Relaxed structures from a DFT study of these cases:
- W in place of one Ru atom in the top plane of the Ru(10-11) surface
- W in place of one Ru atom 0.3 Å below the Ru(10-11) surface
- W in place of one Ru atom 2.3 Å below the Ru(10-11) surface
- W in place of one Ru atom 4.4 Å below the Ru(10-11) surface

They can include metastable forms, forms that only their symmetry keeps from distorting, and reference structures, such as a clean host or a free molecule. Many lattices were held, and may come from another functional. Learned potentials proposed many of the starting structures, and made any amorphous part.

A slab (59 Ru and 1 W atoms), relaxed in rev-vdW-DF2 with the first 20 atoms held:
60
Lattice="8.3445 0 0 -2.6488 7.9129 0 0 0 24.1" pbc="T T F"
Ru 7.756 1.501 5.5
Ru 5.557 3.083 5.5
Ru 3.358 4.666 5.5
Ru 1.16 6.248 5.5
Ru -1.039 7.831 5.5
Ru 4.023 0.952 5.843
Ru 1.825 2.535 5.843
Ru -0.374 4.117 5.843
Ru 5.772 5.7 5.843
Ru 3.573 7.283 5.843
Ru 5.997 1.376 7.556
Ru 3.798 2.958 7.556
Ru 1.6 4.541 7.556
Ru -0.599 6.123 7.556
Ru 5.547 7.706 7.556
Ru 2.264 0.827 7.899
Ru 0.066 2.41 7.899
Ru 6.212 3.992 7.899
Ru 4.013 5.575 7.899
Ru 1.814 7.158 7.899
Ru 4.236 1.25 9.616
Ru 2.037 2.83 9.621
Ru -0.159 4.414 9.616
Ru 5.987 5.996 9.613
Ru 3.786 7.581 9.614
Ru 0.505 0.702 9.961
Ru 6.65 2.286 9.962
Ru 4.453 3.869 9.961
Ru 2.256 5.45 9.961
Ru 0.057 7.032 9.962
Ru 2.48 1.123 11.667
Ru 0.278 2.708 11.668
Ru 6.43 4.294 11.667
Ru 4.229 5.875 11.672
Ru 2.031 7.46 11.667
Ru 7.084 0.571 12.012
Ru 4.903 2.164 12.01
Ru 2.698 3.748 12.019
Ru 0.496 5.336 12.01
Ru -1.707 6.899 12.012
Ru 0.726 1.008 13.773
Ru 6.866 2.577 13.769
Ru 4.664 4.163 13.756
Ru 2.468 5.745 13.756
Ru 0.264 7.328 13.769
Ru 5.322 0.437 14.073
Ru 3.142 2.014 14.07
Ru 0.913 3.619 14.07
Ru -1.274 5.185 14.072
Ru 4.882 6.781 14.085
Ru 7.299 0.89 15.748
Ru 2.91 4.042 15.749
Ru -1.473 7.204 15.748
Ru 5.116 2.478 15.752
Ru 0.727 5.637 15.752
Ru 5.3 5.067 16.044
Ru 3.123 6.634 16.044
Ru 3.562 0.328 16.051
W 1.381 1.918 16.062
Ru -0.819 3.482 16.052

A slab (59 Ru and 1 W atoms), relaxed in rev-vdW-DF2 with the first 20 atoms held:
60
Lattice="8.3445 0 0 -2.6488 7.9129 0 0 0 24.1" pbc="T T F"
Ru 7.756 1.501 5.5
Ru 5.557 3.083 5.5
Ru 3.358 4.666 5.5
Ru 1.16 6.248 5.5
Ru -1.039 7.831 5.5
Ru 4.023 0.952 5.843
Ru 1.825 2.535 5.843
Ru -0.374 4.117 5.843
Ru 5.772 5.7 5.843
Ru 3.573 7.283 5.843
Ru 5.997 1.376 7.556
Ru 3.798 2.958 7.556
Ru 1.6 4.541 7.556
Ru -0.599 6.123 7.556
Ru 5.547 7.706 7.556
Ru 2.264 0.827 7.899
Ru 0.066 2.41 7.899
Ru 6.212 3.992 7.899
Ru 4.013 5.575 7.899
Ru 1.814 7.158 7.899
Ru 4.238 1.248 9.619
Ru 2.038 2.832 9.616
Ru -0.162 4.415 9.619
Ru 5.987 5.999 9.615
Ru 3.789 7.582 9.615
Ru 0.505 0.702 9.958
Ru 6.653 2.284 9.96
Ru 4.453 3.868 9.961
Ru 2.255 5.451 9.961
Ru 0.054 7.033 9.96
Ru 2.475 1.126 11.663
Ru 0.283 2.705 11.663
Ru 6.431 4.287 11.663
Ru 4.228 5.874 11.674
Ru 2.024 7.459 11.663
Ru 7.092 0.581 12.015
Ru 4.891 2.163 12.015
Ru 2.692 3.74 12.011
Ru 0.499 5.324 12.015
Ru -1.7 6.909 12.015
Ru 0.719 0.998 13.761
Ru 6.853 2.571 13.759
Ru 4.661 4.173 13.752
Ru 2.478 5.745 13.752
Ru 0.263 7.314 13.758
Ru 5.322 0.439 14.078
Ru 3.136 2.028 14.078
Ru 0.928 3.617 14.079
Ru -1.272 5.185 14.078
Ru 4.87 6.765 14.081
Ru 7.32 0.886 15.74
Ru -1.483 7.222 15.739
Ru 5.131 2.464 15.759
W 2.898 4.025 15.768
Ru 0.708 5.647 15.759
Ru 3.564 0.327 16.039
Ru -0.821 3.483 16.039
Ru 1.37 1.902 16.062
Ru 5.306 5.068 16.055
Ru 3.122 6.64 16.056

A slab (59 Ru and 1 W atoms), relaxed in rev-vdW-DF2 with the first 20 atoms held:
60
Lattice="8.3445 0 0 -2.6488 7.9129 0 0 0 24.1" pbc="T T F"
Ru 7.756 1.501 5.5
Ru 5.557 3.083 5.5
Ru 3.358 4.666 5.5
Ru 1.16 6.248 5.5
Ru -1.039 7.831 5.5
Ru 4.023 0.952 5.843
Ru 1.825 2.535 5.843
Ru -0.374 4.117 5.843
Ru 5.772 5.7 5.843
Ru 3.573 7.283 5.843
Ru 5.997 1.376 7.556
Ru 3.798 2.958 7.556
Ru 1.6 4.541 7.556
Ru -0.599 6.123 7.556
Ru 5.547 7.706 7.556
Ru 2.264 0.827 7.899
Ru 0.066 2.41 7.899
Ru 6.212 3.992 7.899
Ru 4.013 5.575 7.899
Ru 1.814 7.158 7.899
Ru 4.241 1.248 9.617
Ru 2.041 2.835 9.621
Ru -0.163 4.418 9.616
Ru 5.982 5.996 9.609
Ru 3.788 7.575 9.609
Ru 0.507 0.704 9.965
Ru 6.656 2.284 9.96
Ru 4.454 3.868 9.964
Ru 2.254 5.451 9.964
Ru 0.054 7.036 9.96
Ru 2.482 1.129 11.66
Ru 0.283 2.712 11.66
Ru 6.425 4.284 11.673
Ru 4.234 5.882 11.672
Ru 2.024 7.452 11.673
Ru 7.081 0.579 12.013
Ru 4.895 2.164 12.019
Ru 2.696 3.744 12.014
Ru 0.499 5.328 12.019
Ru -1.698 6.898 12.013
W 0.72 0.999 13.794
Ru 6.856 2.586 13.779
Ru 4.659 4.169 13.76
Ru 2.475 5.74 13.76
Ru 0.277 7.321 13.779
Ru 5.335 0.446 14.091
Ru 3.137 2.021 14.078
Ru 0.922 3.616 14.078
Ru -1.269 5.2 14.091
Ru 4.868 6.762 14.093
Ru 2.911 4.043 15.739
Ru 7.302 0.906 15.777
Ru 5.125 2.486 15.759
Ru 0.732 5.648 15.759
Ru -1.457 7.212 15.777
Ru 3.579 0.321 16.047
Ru -0.83 3.495 16.047
Ru 5.306 5.069 16.042
Ru 3.123 6.64 16.042
Ru 1.376 1.91 16.073

A slab (59 Ru and 1 W atoms), relaxed in rev-vdW-DF2 with the first 20 atoms held:
60
Lattice="8.3445 0 0 -2.6488 7.9129 0 0 0 24.1" pbc="T T F"
Ru 7.756 1.501 5.5
Ru 5.557 3.083 5.5
Ru 3.358 4.666 5.5
Ru 1.16 6.248 5.5
Ru -1.039 7.831 5.5
Ru 4.023 0.952 5.843
Ru 1.825 2.535 5.843
Ru -0.374 4.117 5.843
Ru 5.772 5.7 5.843
Ru 3.573 7.283 5.843
Ru 5.997 1.376 7.556
Ru 3.798 2.958 7.556
Ru 1.6 4.541 7.556
Ru -0.599 6.123 7.556
Ru 5.547 7.706 7.556
Ru 2.264 0.827 7.899
Ru 0.066 2.41 7.899
Ru 6.212 3.992 7.899
Ru 4.013 5.575 7.899
Ru 1.814 7.158 7.899
Ru 4.234 1.248 9.624
Ru 2.043 2.839 9.61
Ru -0.155 4.421 9.61
Ru 5.986 5.992 9.624
Ru 3.793 7.587 9.629
Ru 0.511 0.696 9.96
Ru 6.644 2.288 9.96
Ru 4.454 3.872 9.967
Ru 2.256 5.452 9.962
Ru 0.06 7.035 9.966
Ru 2.488 1.115 11.685
W 0.286 2.715 11.677
Ru 6.414 4.295 11.685
Ru 4.222 5.88 11.668
Ru 2.037 7.452 11.668
Ru 7.093 0.579 12.031
Ru 4.899 2.162 12.025
Ru 2.708 3.744 12.025
Ru 0.493 5.339 12.025
Ru -1.703 6.914 12.025
Ru 0.72 0.988 13.781
Ru 6.856 2.578 13.782
Ru 4.671 4.159 13.782
Ru 2.458 5.733 13.771
Ru 0.264 7.331 13.782
Ru 5.321 0.438 14.09
Ru 3.123 2.026 14.093
Ru 0.926 3.605 14.103
Ru -1.268 5.186 14.093
Ru 4.872 6.767 14.089
Ru 7.313 0.884 15.759
Ru 5.111 2.47 15.763
Ru 2.929 4.06 15.765
Ru 0.721 5.648 15.765
Ru -1.478 7.213 15.762
Ru 3.114 6.646 16.048
Ru 3.566 0.32 16.056
Ru 1.37 1.898 16.06
Ru -0.833 3.483 16.06
Ru 5.318 5.066 16.056
